First-principles data

formula & symmetry & system & theory & remark & result \\
\hline
Ca2LaBi2OSe5 & P3m1 & - & r2SCAN+rVV10 & - & cell volume per atom 26.2 Å³ per atom \\
Zn3Re4O17 & P-3m1 & - & r2SCAN meta-GGA & - & theoretical density 4.42 g/cm³; decomposition energy (negative if stable) 80 meV atom⁻¹; energy of cohesion 5.11 eV/atom \\
HfV4O12 & R-3 & - & r2SCAN meta-GGA & - & enthalpy of formation -2.71 eV/atom \\
Cu3TaSeS3 & R3m & - & r2SCAN meta-GGA & - & cell volume per atom 21.1 Å³ per atom \\
Nd$_{2}$MgGeO$_{6}$ & P2$_{1}$/c & - & r2SCAN meta-GGA & - & enthalpy of formation -3.08 eV/atom \\
chernovite (yttrium arsenate) & - & - & HSE06 hybrid DFT & - & computed bandgap energy 6.11 eV \\
TiAl$_{2}$Si & I4/mmm & - & r2SCAN meta-GGA & - & theoretical density 3.64 g/cm³; decomposition energy (negative if stable) 28 meV atom⁻¹; energy of cohesion 4.54 eV/atom; DOS at the Fermi level 0.45 per eV per atom \\
Hf$_{2}$Ge$_{2}$PS & P4/nmm & - & r2SCAN meta-GGA & - & shear modulus μ 82 GPa; Young modulus 204 GPa \\
Li$_{2}$MgF$_{4}$ & Fd$\bar{3}$m & - & r2SCAN+rVV10 & - & B$_{0}$ 74 GPa \\
Pd$_{3}$Te$_{2}$ & R32 & (01$\bar{1}$2) face, slab: large & r2SCAN meta-GGA & - & H adsorption energy (r2SCAN) 0.07 eV \\
KBa(NH)(NH2) & P21/m & (001) surface & band alignment in G0W0 (on r2SCAN's bands) & the crystal distorts in a learned potential & G0W0 ionization potential of the most stable surface 3.27 eV; depth of the G0W0 quasiparticle conduction band edge below the vacuum level 0.32 eV \\
Mn$_{3}$Al$_{3}$O$_{8}$ & C2/m & - & HSE06 hybrid DFT & - & largest site-resolved magnetic moment 3.99 μ_B; μ$_{0M}$ 0.00 T; ferromagnetic stabilization energy relative to the lowest competing magnetic order -33 meV per magnetic atom \\